DFT results

formula	symmetry	system	method	remark	computed band gap [eV]
V11Mo	Immm	+1.5% strain along the [010] axis, no transverse cell relaxation	HSE	-	0.0
selenium(IV) oxide (SeO2)	Fm-3m	-	HSE06+D3(BJ)	-	1.3
cubic potassium hexachlororhenate(IV)	-	-	HSE	not the ground state	2.8
ordered NaMg0.5Hg0.5F3	R3	-	GW (G₀W₀@PBEsol)	-	5.4